Calculated properties

| compound | system | theory | remark | In 3d core-level binding energy shift relative to the In average in the defect-free film [eV] |
|---|---|---|---|---|
| amorphous InGaZnO4 (cooled at 3 K/ps) | In atom (with a share of the trapped electrons; neighbours O at 2.13, 2.23, 2.38 and 2.46 Å; nearest metal Ga at 3.14 Å; 3.99 Å from the defect) at interstitial H (charge -1; as a hydroxyl; nearest metals Zn at 2.4 Å, Ga at 2.5 Å, In at 2.6 Å, In at 2.7 Å and Zn at 3.0 Å) | LAK ΔSCF on r2SCAN geometries | not checked against measurements; a learned potential made the glass; it may ionize in a larger cell; metals trap two of the electrons, and in HSE06 such forms are almost never as stable as charge +1; includes a lasting rearrangement of the glass; without the cell's charged background, about 0.2 eV higher per unit of positive charge | -0.75 |